Simulation summary

CH$_2$OH adsorbed on Ru(0001) in the presence of 1.3 preadsorbed ethylbenzene molecules per nm², 1.59 nm² cell, PhEt: ethylbenzene
functional: r2SCAN+rVV10//rev-vdW-DF2
remark: the same calculation in rev-vdW-DF2 missed its lab check on clean surfaces; the clean surface's cell may differ in width
coverage-induced change in adsorption energy from the clean surface (positive if weaker): 0.07 eV

zinc-blende AlAs in F-43m, O on As's site next to interstitial H, charge 0, Cs symmetry, local vibrational mode: the 4th highest of 10 found about its light atoms
functional: r2SCAN meta-GGA
remark: further local modes may be missing
harmonic wavenumber: 537 1/cm
harmonic frequency ω with the defect oxygen atom labeled as ¹⁸O instead of ¹⁶O: 516 1/cm